Simulation summary

Ba$_{4}$SrF$_{10}$ (space group I4/m), electron carriers / r2SCAN + SOC / thermoelectric power (TEP) at 900 K with doping of 1e+18 per cubic centimetre -565 μV/K / thermoelectric power (TEP) at 900 K with doping of 1e+19 per cubic centimetre -368 μV/K / thermoelectric power (TEP) at 900 K with doping of 1e+20 per cubic centimetre -187 μV/K / thermoelectric power (TEP) at 900 K with doping of 1e+21 per cubic centimetre -84 μV/K